First-principles data

At the r2SCAN level, rhombohedral AgMg2NpO6 (R3) shows an electron DOS effective mass of 27 mₑ, a N_C (300 K) of 3.5e+21 per cm³, a splitting between the lowest and second-lowest conduction bands of 0.68 eV, a hole eff. mass of 9.4 mₑ, a hole density-of-states effective mass of 22 mₑ and an effective valence band density of states (300 K) of 2.5e+21 per cm³.

According to r2SCAN, Sr2LaMg (P4mm) has a normalized volume derivative of the magnetic moment, (V/M)(dM/dV) of 0.23 and a hydrostatic bulk modulus of 18.0 GPa.

According to r2SCAN+rVV10, monoclinic RbCuICl6 (C2) has an electron effective mass along the b axis of 12 mₑ and an electron effective mass m* along a direction tilted 19° from the reciprocal axis a* of 12 mₑ.

According to r2SCAN+U+rVV10, Na5VCl8 (Cmmm) has a hole effective mass along b of 4.3 mₑ and a hole effective mass along [100] of 6.7 mₑ.

At the r2SCAN+U level, monoclinic Li4Ni3Fe3Sn2O16 (Cm) shows a magnetic polarization J of 0.49 T.

At the r2SCAN+rVV10 level, monoclinic Hg3Tl4O2 (C2/m) shows a CIE L* of 74, an a* value of 1, a CIELAB b* of 0.00 and a C*_ab of 1.

At the r2SCAN+U level, LaAgCu2F8 (I-4) shows a Cu 3d orbital occupancy per atom of 9.1, a band center ε_3d − E_VBM of occupied Cu states of -3.96 eV, a F 2p orbital occupancy per atom of 5.6 and a band center ε_2p − E_VBM of occupied F states of -3.77 eV.

At the r2SCAN level, CaAg3Al2 (Cmmm) shows a (ρλ)_max (worst transport axis) of 17.5 ×10⁻¹⁶ Ω m².